Simulation summary

| Formula | Space group | System | Method | Remark | Result |
|---|---|---|---|---|---|
| monoclinic zirconia | - | (O_i–Cl_O) defect complex, charge +1, on the O site with 3 Zr at 2.05 to 2.16 Å, atom: Zr with 6 O at 2.03 to 2.32 Å and 1 Cl at 2.45 Å, 2.5 Å from the defect | PBEsol ΔSCF on r2SCAN geometries | such values missed their lab check, which had only other elements | Zr 3d binding energy shift with respect to the pristine bulk 0.21 eV |
| a-ZrO2/a-Al2O3 stack | - | Zr atom (bonded to 6 O at 2.00 to 2.30 Å; 2.5 Å from the defect's centre; 5.0 Å into the amorphous ZrO2 from the interface) at an O vacancy (charge +2; 3.1 Å into the amorphous ZrO2 from the interface) in a stack | r2SCAN ΔSCF on HSE06 geometries | atoms' shifts narrowly missed their lab check; one small model of the interface; includes a wider rearrangement of the stack | ΔEB(Zr 3d) referenced to the average line position inside the a-ZrO2 layer without the defect 0.25 eV |
| Si(001)/SiO2/Hf0.5Zr0.5O2 stack | - | Zr atom (bonded to 7 O at 1.96 to 2.42 Å; 0.3 Å into the amorphous SiO2 from the SiO2/Hf0.5Zr0.5O2 interface nearest the channel's lower face) in a stack | r2SCAN ΔSCF on HSE06 geometries | atoms' shifts narrowly missed their lab check; one small model of the interface; a final state kept from drawing electrons into an empty level; includes this model's interface dipole | EB − ⟨EB⟩ for Zr 3d (average taken inside the amorphous Hf0.5Zr0.5O2) 0.08 eV |
| α-quartz SiO2 | P3221 | Zr on Si's site next to a vacancy of O, charge +2, atom: Zr with 6 O at 1.89 to 2.64 Å, part of the defect | PBEsol ΔSCF on r2SCAN geometries | such values missed their lab check, which had only other elements; an unsure alignment | Zr 3d core-level shift with respect to Zr_Si in the 0 charge state 1.96 eV |
| monoclinic ZrO2(010) between TiN(001) electrodes with 5.5 more O per nm² | - | Zr atom (bonded to 7 O at 2.08 to 2.34 Å; 2.6 Å from the defect's centre; 2.9 Å into the monoclinic ZrO2(010) from the electrode's outer plane) at interstitial H (2.0 Å into the monoclinic ZrO2(010) from the electrode's outer plane) in a stack | PBEsol ΔSCF on r2SCAN geometries | atoms' shifts narrowly missed their lab check; one small model of the interface; without the defect, a final state screened by an electron from the metal, up to 1 eV under the poorly screened one; a final state screened by an electron from the metal, up to 1 eV under the poorly screened one | defect-induced shift in the Zr 3d binding energy of the same atom 0.03 eV; ΔEB^initial(Zr 3d) vs. the same atom without the defect 0.17 eV; Zr 3d chemical shift due to final-state effects, relative to the same atom in the defect-free system -0.14 eV |
| W(001)/Hf0.5Zr0.5O2 (orthorhombic)/W(001) + 6.0 O/nm² | - | Zr atom (bonded to 7 O at 2.08 to 2.25 Å and 1 H at 2.38 Å; bonded to the added H; 2.7 Å into the orthorhombic Hf0.5Zr0.5O2 from the electrode's outer plane that the polarization points towards) at interstitial H (0.4 Å outside the electrode's outer plane that the polarization points towards) in a stack | PBEsol ΔSCF on r2SCAN geometries | atoms' shifts narrowly missed their lab check; one small model of the interface; the stack has a lower, rebuilt form; without the defect, a final state screened by an electron from the metal, up to 1 eV under the poorly screened one; a final state screened by an electron from the metal, up to 1 eV under the poorly screened one | defect-induced shift in the Zr 3d binding energy of the same atom 0.21 eV; ΔEB^initial(Zr 3d) vs. the same atom without the defect 0.15 eV; Zr 3d chemical shift due to final-state effects, relative to the same atom in the defect-free system 0.06 eV |
| HfZrO4 (HZO) | Pc, monoclinic | point defect v_O, polar orthorhombic phase, Hf and Zr in alternate (001) planes, charge +2, on the O site with 2 Hf at 2.04 to 2.14 Å and 1 Zr at 2.17 Å, atom: Zr with 6 O at 2.02 to 2.19 Å, 2.4 Å from the defect | r2SCAN ΔSCF | such values missed their lab check, which had only other elements | Zr 3d binding energy shift with respect to the pristine bulk 0.31 eV; initial-state contribution to the Zr 3d core-level shift relative to the perfect crystal 0.31 eV; final-state contribution to the Zr 3d core-level shift relative to the perfect crystal 0.00 eV |
| (100)-oriented orthorhombic Hf0.5Zr0.5O2 on amorphous Al2O3 | - | Zr atom (bonded to 6 O at 2.01 to 2.16 Å; 1.6 Å into the orthorhombic Hf0.5Zr0.5O2 from the interface) in a stack | PBEsol ΔSCF on HSE06 geometries | atoms' shifts narrowly missed their lab check; one small model of the interface; the alloy is an ordered stand-in | Zr 3d core-level shift relative to the mean binding energy inside orthorhombic Hf0.5Zr0.5O2 -0.19 eV; initial-state part of the Zr 3d shift (relative to the mean line inside the orthorhombic Hf0.5Zr0.5O2) -0.37 eV; final-state (screening) part of the Zr 3d shift (relative to the mean line inside the orthorhombic Hf0.5Zr0.5O2) 0.18 eV |
| α-Al2O3 | R-3c | Zr on Al's site next to interstitial H, charge 0, atom: Zr with 1 H at 1.73 Å and 6 O at 2.02 to 2.19 Å, part of the defect | HSE06 ΔSCF on r2SCAN geometries | such values missed their lab check, which had only other elements | Zr 3d core-level shift with respect to Zr_Al in the +1 charge state -1.93 eV |
| a-ZrO2/a-SiO2 stack | - | Zr atom (bonded to 6 O at 1.97 to 2.82 Å; 5.2 Å into the amorphous ZrO2 from the interface) in a stack | PBEsol ΔSCF on HSE06 geometries | atoms' shifts narrowly missed their lab check; one small model of the interface | EB − ⟨EB⟩ for Zr 3d (average taken inside the amorphous ZrO2) -0.27 eV; initial-state Zr 3d core-level shift with respect to the average line position inside the a-ZrO2 -0.35 eV; electronic relaxation contribution to the Zr 3d BE shift from the average over interior zirconium atoms of the amorphous ZrO2 0.08 eV |
| (100)-oriented orthorhombic Hf0.5Zr0.5O2 on amorphous SiO2 | - | Zr atom (bonded to 6 O at 2.01 to 2.29 Å; 2.2 Å from the defect's centre; 3.7 Å into the orthorhombic Hf0.5Zr0.5O2 from the interface) at an O vacancy (charge +1; spin moment 1 μB; 3.0 Å into the orthorhombic Hf0.5Zr0.5O2 from the interface) in a stack | PBEsol ΔSCF on HSE06 geometries | atoms' shifts narrowly missed their lab check; one small model of the interface; the alloy is an ordered stand-in; the mean of any spin-split line; includes a move of the unpaired electrons, which photoemission may not show | core-level Zr 3d binding-energy shift (relative to the mean line inside the orthorhombic Hf0.5Zr0.5O2 without the defect) -0.64 eV |
| Si(001)/SiO2/ZrO2 stack | - | Zr atom (bonded to 7 O at 1.96 to 2.41 Å; 0.3 Å into the amorphous SiO2 from the SiO2/ZrO2 interface nearest the channel's lower face) in a stack | HSE06 ΔSCF | atoms' shifts narrowly missed their lab check; one small model of the interface; a final state kept from drawing electrons into an empty level; includes this model's interface dipole | EB − ⟨EB⟩ for Zr 3d (average taken inside the amorphous ZrO2) 0.12 eV |
| monoclinic HfO2 | P21/c | Zr on Hf's site next to interstitial O, charge 0, on the O site with 3 Hf at 2.04 to 2.14 Å, atom: Zr with 8 O at 2.08 to 2.31 Å, part of the defect | HSE06 ΔSCF on r2SCAN geometries | such values missed their lab check, which had only other elements | Zr 3d core-level shift with respect to Zr_Hf in the 0 charge state 0.25 eV |